Simulation summary

CsSe₄TeTl (Cm) by MACE-MPA-0 (machine-learned potential) (remark: without LO-TO splitting) => top optical phonon 218 cm⁻¹
BeOsGe (I4mm) by LAK => hole mass (harmonic mean over directions) 0.259 m_e
MnC2N2S2 (P-1) by hybrid DFT (HSE06) => net moment 0.00 μB per atom
MoTa₅Ti₂ (I4/mmm) by hybrid DFT (HSE06) => volume 17.3 Å³ per atom
AlBN₂ (R3m) by DFT (PBEsol) => volume 8.2 Å³ per atom
Br₃HgLi (C2/m), biaxial ε_∥ = +0.5%, (001) plane by PBEsol+D3(BJ) => energy relative to the unstrained cell 0.120 meV/atom, mean in-plane stress, positive in tension 0.144 GPa
CoIr₅ (P4/mmm) by DFT (r2SCAN) => net moment 0.34 μB per atom
Mg₂Rb₂SnTe₄ (C2/m) by HSEsol => calculated band gap 1.61 eV
BaNi₃Zn₂ (P6/mmm) by DFT (r2SCAN) => lattice constant a 5.405 Å, lattice constant c 3.832 Å, density 7.607 g/cm³, mean distance to the nearest neighbour 2.579 Å
Co₂LiP₂ (I4/mmm), lattice parameters set to MgCo₂P₂ values by r2SCAN+rVV10 => density of states within about 0.2 eV of the Fermi level 0.570 states/eV per atom
Ag₂CaGeS₄ (I222), +0.75% uniaxial strain parallel to [100] by DD-RSH-CAM => calculated band gap 1.74 eV
Au₃Se₄Ta (P4̄3m) by DFT (r2SCAN) (remark: without LO-TO splitting) => top optical phonon 236 cm⁻¹